La3AlTe6 (space group Cmc21) / r2SCAN+rVV10 / net spin moment 0.00 μB per atom
AgCd2InS4 (space group Cm) / HSE06 / net spin moment 0.00 μB per atom
HfTiN2 (space group P4/mmm) / r2SCAN / net spin moment 0.00 μB per atom
Sc4P3S (space group No. 65) / r2SCAN / net spin moment 0.00 μB per atom
Rh / r2SCAN+rVV10 / net spin moment 0.00 μB per atom
τ-MnAl / r2SCAN / net spin moment 0.00 μB per atom
Pt2Te (space group No. 194) / r2SCAN+rVV10 / net spin moment 0.00 μB per atom
Gd2MgPtO6 (space group No. 14) / r2SCAN / net spin moment 0.00 μB per atom
BiIrSe (space group No. 198) / r2SCAN / net spin moment 0.00 μB per atom
Li5Cu2Fe5O12 (space group No. 5) / r2SCAN+U / net spin moment 0.00 μB per atom
Y3PdO (space group No. 63) / r2SCAN (remark: the magnetic order is undecided) / net spin moment 0.00 μB per atom
VCo7 (space group No. 225) / r2SCAN / net spin moment 1.22 μB per atom